Computed values

At the HSE03 level, Si3As4 in P31c (-2.4% biaxial strain in the (0001) plane) (remark: doubtful: the step to a band edge, which was taken from another method's bands, may not hold here) shows a calculated smallest direct gap of 0.664 eV.